With DFT-PBEsol, we obtain for RbGaBrCl$_{2}$ (space group P1, triclinic) (remark: doubtful) a directional harmonic mean hole mass ⟨1/m$_{h}$*⟩⁻¹ of 2.218 m₀.

With DFT-PBEsol, we obtain for the barium calcium fluoride Ba$_{2}$CaF$_{6}$ (space group Immm, orthorhombic) (remark: doubtful) a directional harmonic mean hole mass ⟨1/m$_{h}$*⟩⁻¹ of 3.937 m₀.